Simulation summary

[GGA-PBEsol] ScInO3 (space group R3c), Zn substituting for In, 1 in 8: substitution energy = 2.5 eV
[LAK] HfZrTiSiO8 (space group Imm2) (remark: doubtful: it includes the strain energy of another functional's geometry): energy of formation = -3.4 eV per atom
[GGA-PBE] TiS2 (space group I-42d), (110) surface, 7.6 Å film (remark: doubtful: it includes the strain energy of another functional's geometry): surface energy = -0.1 J/m²
[SevenNet-l3i5 (machine-learned potential)] Cu3Sn (space group P63/mmc), (0001) surface, 6.4 Å film: surface energy = 0.9 J/m²
[PET-MAD-S 1.6 (machine-learned potential)] PbSnSTe (space group R3m): volume = 30 Å³ per atom
[LDA] stishovite (silica), (100)-oriented surface, film 8.5 angstroms in thickness: electron affinity = 4.2 eV [experiment: SiO2 (amorphous): electron affinity = 0.9 eV (300 K, approximate)]
[GGA-PBEsol] LuTlPI, S substituting for I in a sheet, 11.1% S-doped: height between the outermost atoms = 5.274 Å, mean distance from the doped site to its 3 nearest neighbours = 2.588 Å, change in area per atom = -1.507 %
[LDA] HfVTe4 (space group P2/m), sheet, 1 layer thick: work function = 5.0 eV
[HSE] KRbAu2 (space group Fm-3m), (110) surface, 14.5 Å film: electron affinity = 2.8 eV
[GGA-PBEsol] Mg3Cd4Hg2Zn3S12 (space group P31m): energy of formation = -0.8 eV per atom
[GGA-PBEsol] In2AlSb3 (space group P3m1), Pb substituting for Al, 1 out of 4 (remark: doubtful: it includes the strain energy of another functional's geometry): substitution energy = 0.8 eV
[WC] ordered In0.5Al0.5Sb (space group P3m1), (11-20)-oriented surface, film 8.9 angstroms in thickness (remark: doubtful: it includes the strain energy of another functional's geometry): surface energy = 0.4 J/m²
[GGA-PBEsol] monoclinic copper(II) fluoride, (010)-oriented surface, film 9.3 angstroms in thickness: density of states within about 0.2 eV of the Fermi level = 0.891 states/eV per atom
[r²SCAN] LaTi2BiO6 (space group R32), Cl substituting for O (3-fold site), 1 out of 18: substitution energy = 3.2 eV
[WC] InBP2 (space group R3m): energy of formation = 0.1 eV per atom
[HSE06@PBE] ordered Ge0.5Sn0.5O2 (space group Cmmm), (100)-oriented surface, film 6.5 angstroms in thickness: calculated band gap = 2.5 eV
[GGA-PBEsol] ScZnInO4 (space group R3m): energy of formation = -2.3 eV per atom
[PET-OMat-S (machine-learned potential)] ordered CdS0.25Se0.25Te0.5 (space group R3m) (remark: without LO-TO splitting): top optical phonon = 249 cm⁻¹
[r²SCAN] KMgSb (space group P63mc), (10-10) surface, 4.2 Å film: ionization potential = 3.6 eV
[GGA-PBE] Li3ZnSn (space group R3m), (11-20)-oriented surface, film 9.1 angstroms in thickness: density of states within about 0.2 eV of the Fermi level = 0.260 states/eV per atom
[GGA-PBEsol] Sn2SiGe3 (space group P3m1): bulk modulus = 59 GPa
[GGA-PBEsol] iron palladium (FePd) (space group P63/mmc), (10-10)-oriented surface, film 7.0 angstroms in thickness: mean distance to the nearest neighbour = 2.539 Å, distance between the film's outermost nuclei = 6.022 Å, shortest distance between two atoms = 2.495 Å
[GGA-PBEsol] ordered Cs0.5Rb1.5Se3 (space group Cm): hole mass (harmonic mean over directions) = 1.494 m_e, energy of mixing from Rb2Se3 and Cs2Se3 in the Cmc21 structure = -0.363 meV/atom
[PW91] hcp Pd (space group P63/mmc), (10-10) surface, 14.1 Å film (remark: doubtful: it includes the strain energy of another functional's geometry): surface energy = 1.4 J/m² [experiment: Pd (fcc, Fm-3m): mean surface energy = 2.1 J/m²]